DFT results

Q: What does AM05 give for AlCu₆Mg (space group P-6m2)?
A: The electronic DOS in a window of about ±0.4 eV centered on the Fermi energy is 0.296 states/eV per atom.

Q: What does HISS give for a (010)-oriented film of InPt₂Y (about 9 Å thick (on the ordered crystal's own axes), with Al for the outermost In)?
A: The calculated band gap Eg is 0.0 eV.

Q: What does r²SCAN+rVV10 give for Pd₃Fe (space group P6₃/mmc)?
A: The electronic DOS in a window of about ±0.4 eV centered on the Fermi energy is 0.649 states/eV per atom, the DOS spin polarization near EF is -39.69 % and the largest atomic spin magnetic moment is 3.572 Bohr magnetons.
Experiment gives Pd3Fe (Cu3Au (L1_2) type, ordered, Pm-3m) an ordered moment of 3 μB (for Fe, extrapolated to 0 K, neutron diffraction and magnetization).

Task: estimate the HISS result for a (010)-oriented MoWLa₂C₃ surface (space group Cm) (6.8 Å film).
Answer: vacuum work function 2.8 eV

Q: What does PBEsol give for a (11-20)-oriented Cu₂NiRu surface (space group R3m) (3.9 Å film)?
A: The electronic DOS in a window of about ±0.2 eV centered on the Fermi energy is 1.134 states/eV per atom, the DOS spin polarization near EF is -25.62 % and the largest atomic spin magnetic moment is 0.444 Bohr magnetons.

Q: What does PET-MAD-S 1.6+D3(BJ) (machine-learned potential) give for ordered Hf₀.₇₅Zr₀.₂₅S₀.₅Se₁.₅ (space group Pm)?
A: The ΔHf is -1.6 eV/atom.

Task: estimate the PET-MAD-S 1.6 (machine-learned potential) result for a neutral Ge-on-Sn antisite in SnGe₉Si₂ (space group P-4m2) (48-atom cell, from the pure elements).
Answer: formation enthalpy -0.2 eV

Q: What does N12 give for an Y dopant on a Gd site in VGdO₄ (space group I4₁/amd) (1 in 6)?
A: The M_tot per cell is 35 Bohr magnetons and the largest atomic spin magnetic moment is 6.752 Bohr magnetons.

Q: What does PBEsol give for Sn₂AuNi₂ (space group P3m1)?
A: The electronic DOS in a window of about ±0.4 eV centered on the Fermi energy is 0.395 states/eV per atom.

Task: estimate the N12-SX result for NiBi₂SrBaTe₂O₁₂ (space group R3).
Answer: magnetic moment per atom 0.1 Bohr magnetons per atom

Q: What does MS0 give for a neutral Pt-on-Ge antisite in PtNbGe (space group P-6m2) (36-atom cell, from the pure elements) (remark: doubtful: it includes the strain energy of another functional's geometry)?
A: The formation enthalpy is -1.1 eV.

Task: estimate the LDA result for a (100)-oriented Mo₄W₃Ta₄ surface (space group C2/m) (14.3 Å film).
Answer: electronic DOS in a window of about ±0.2 eV centered on the Fermi energy 0.758 states/eV per atom

Q: What does HISS give for a (001)-oriented AlGa₂Ca surface (space group Pnma) (16.7 Å film) (remark: doubtful: it includes the strain energy of another functional's geometry)?
A: The γ_surf is 0.9 J/m².

Task: estimate the PBEsol result for a (010)-oriented FeMnS₃ surface (space group P2₁/m) (11.3 Å film) (remark: doubtful).
Answer: electronic DOS in a window of about ±0.2 eV centered on the Fermi energy 0.645 states/eV per atom, DOS spin polarization near EF -23.41 % and largest atomic spin magnetic moment 2.353 Bohr magnetons

Task: estimate the PBEsol result for Zn₆AuMn (space group P4/mmm).
Answer: electronic DOS in a window of about ±0.4 eV centered on the Fermi energy 0.343 states/eV per atom and largest atomic spin magnetic moment 3.014 Bohr magnetons

Q: What does PBEsol give for a (001)-oriented film of Ga₂Ir₄SrGe₄ (about 9 Å thick (on the ordered crystal's own axes), with Sn for the outermost Ge)?
A: The mean nearest-neighbour distance is 2.515 angstrom, the thickness between the outermost atoms is 8.586 angstrom and the nearest-neighbor distance between a substituted site and the rest of the film is 2.733 angstrom.